Calculated properties

formula & system & functional & remark & formation energy (q = +1) [eV] & formation energy (q = 0) [eV] \\
\hline
O-vacancy defect near the interface of an amorphous ZrO$_{2}$ film on amorphous Al$_{2}$O$_{3}$ & depth 5.7 Å from interface 1 into amorphous ZrO$_{2}$, site bonded to 3 Zr, E$_{F}$ at VBM(a-ZrO$_{2}$), relative to gas-phase O$_{2}$ molecules & HSE06 & one site in one model; not checked against measurements & 1.42 & 5.89 \\